formula  symmetry  method  remark  highest zone-center phonon [cm-1]
HfInTi  P4/nmm  DFT (PBEsol)  without LO-TO splitting  204
BaSb2Sr2  P-3m1  PBEsol+D3  without LO-TO splitting  136